Simulation summary

| Formula | Space group | System | Theory | Remark | Equilibrium Ea for Ni-vacancy-assisted diffusion from the ground-state site, Ni-rich [eV] | Equilibrium Ea for Ni-vacancy-assisted diffusion from the ground-state site, Si-rich [eV] |
|---|---|---|---|---|---|---|
| Ni2Si (dinickel silicide) | Pnma | Sb impurity, element-rich limits at μi = μi(pure element) or where a vacancy formation energy reaches zero, other compounds neglected | optB86b-vdW on r2SCAN geometries | the same calculation in r2SCAN missed its lab check; this route is in doubt | 5.68 | 2.46 |